At the HSE06-D3(BJ)//r2SCAN+rVV10 level, the reaction Mg* + 2 F* + N2H4(g) → Mg vacancy + MgF2(N2H4)(g) at a top Mg atom (originally bonded to 5 F) on MgF2 (110) surface (1.58 nm^2 surface supercell) (remark: not checked against measurements) shows a ΔE_rxn per atom removed (overall reaction) of 4.60 eV.

At the LAK on r2SCAN geometries level, an In atom (bonded to 5 O; to 6 O without the defect; 2.08 Å from the defect) at an O vacancy with one H 2.7 Å away (charge -1; as H on metal; the missing O was bonded to 3 In and 1 Zn; the metals nearest to the vacant site are In at 1.5 Å, In at 2.1 Å, Zn at 2.2 Å, In at 2.4 Å and In at 3.7 Å) in amorphous ternary oxide containing indium and zinc in a mole ratio of 2 to 1 (remark: such values missed their lab check, which had only other elements; a learned potential made the glass; it may ionize in a larger cell; metals trap two of the electrons, and in HSE06 such forms are almost never as stable as charge +1) shows a ¹¹⁵In quadrupolar coupling constant C_Q of 148 MHz.

According to CCSD(T)//ωB97X-D3(BJ), the gas-phase dissociative ionization e⁻ + AsMe2(SiMe3) → AsMe(SiMe3)⁺ (rearranged) + CH3 + 2 e⁻ (remark: not checked against measurements) has a thermochemical reaction threshold ΔE(0 K) of 9.98 eV.

At the r2SCAN+rVV10 on r2SCAN geometries level, the recoil ejection of SiO(CH3) from the surface of (101) face of α-cristobalite SiO2 with 4.9 OCH3 per square nanometre (whole SiO(CH3) group kicked along the outward surface normal, 3 Si–O bonds to the surface, group's Si atom 3.33 Å below the topmost atom, 1.63 nm² cell, 0 K) (remark: not checked against measurements) shows a frozen-geometry removal energy E_rem of neutral SiO(CH3) of 16.27 eV.